First-principles data

## YHf3Al8 in No. 160
r2SCAN meta-GGA results
permittivity at 633 nm (ε1): 6.2
permittivity at 633 nm (ε2): 33

## BiInV2O8 in No. 164
r2SCAN meta-GGA results
electron density of states mass: 6.8 m_e
effective density of conduction states at 300 K: 4.5e+20 per cm³
distance to the next conduction band: 0.00 eV
hole mass: 2.4 m_e
hole density of states mass: 4.9 m_e
effective density of valence states at 300 K: 2.7e+20 per cm³

## CsTlGeS3 in No. 2
r2SCAN+rVV10 results
electrons per atom (filled shells, Cs 5p): 6.0
band centre from the valence band top (filled shells, Cs 5p): -7.70 eV
electrons per atom (filled shells, Tl 6s): 1.9
band centre from the valence band top (filled shells, Tl 6s): -3.83 eV
electrons per atom (filled shells, Tl 6p): 0.9
electrons per atom (filled shells, Ge 4s): 1.2

## AgRhS2 in No. 194
r2SCAN meta-GGA results
electron mass (in the ab plane): 0.35 m_e
electron mass (along c): 0.28 m_e

## C12H11N3OS in No. 2
r2SCAN+SOC results
valence spin splitting: 0.00 meV
valence spin splitting coefficient α: 0.00 eV Å
conduction spin splitting: 0.00 meV
conduction spin splitting coefficient α: 0.00 eV Å

## Be2InO2(PO4) in No. 15
r2SCAN shifted to the HSE06 gap results
refractive index at 589 nm (along a): 1.66
refractive index at 589 nm (along b): 1.67
refractive index at 589 nm (perpendicular to the ab plane): 1.72

## MgZrAs in No. 129
r2SCAN meta-GGA results
mean Bader charge (Mg): 1.44 e
mean Bader charge (Zr): 0.62 e
mean Bader charge (As): -2.05 e

## BaSe2 in Cm
r2SCAN+rVV10 results
hole mass (along b): 0.78 m_e
hole mass (along a): 0.88 m_e
hole mass (normal to the ab plane): 26 m_e

## BaHfBi2 in No. 166
r2SCAN+rVV10 results
plasma frequency: 2.17 eV
rms Fermi velocity: 5.83 ×10⁵ m/s
resistivity times mean free path: 62.7 ×10⁻¹⁶ Ω m²
lowest plasma frequency: 1.93 eV
highest plasma frequency: 2.28 eV
resistivity times mean free path along best axis: 57.6 ×10⁻¹⁶ Ω m²

## TiCo3Al2 in No. 65
r2SCAN meta-GGA results
states at the Fermi level: 0.27 per eV per atom

## HfFeRhSn in No. 216
r2SCAN meta-GGA results
volume: 16.2 Å³/atom

## Sr2Ni2Ga3 in C2/m
r2SCAN meta-GGA results
absorption of a small sphere in water (400 to 700 nm): 20 μm²/μm³
absorption of a small sphere in water (700 to 1350 nm): 7.8 μm²/μm³